{"formula": "ZrPd3In2", "sg": "P4/mmm, no. 123", "xc": "DFT (r2SCAN)", "D(E_F) [per eV per atom]": 0.27}
{"formula": "SrIrIn", "sg": "Pnma", "xc": "DFT (r2SCAN)", "Sr 4d partial density of states at the Fermi level per eV per Sr atom": 0.25, "Ir 5d partial density of states at the Fermi level per eV per Ir atom": 0.43, "In 5s partial density of states at the Fermi level per eV per In atom": 0.057, "In 5p partial density of states at the Fermi level per eV per In atom": 0.35}